- IrAl$_8$ [I4/mmm], at 5 GPa: mBEEF average volume per atom 14.5 A^3/atom